Simulation summary

Q: What does optB88-vdW//r2SCAN+rVV10 give for the reaction [C6H6N]* + MoOCl4 → Cl* + [C6H6N]MoOCl3 at a full inhibitor layer of aniline (bound by aniline + OH* → C6H6N* + H2O; 4.5 per nm²) on a-Al2O3 (7.2 OH/nm²) (surface cell area 1.11 nm²) (remark: not checked against measurements; a higher saddle may lie on the way; from a constrained structure, not a true saddle; one patch of a glass that a learned potential made; the adsorbed precursor is ionized, so this holds only at about one per cell; the constraint may raise the top; the slab has a lower form)?
A: The reaction barrier from the adsorbed state is 3.70 eV.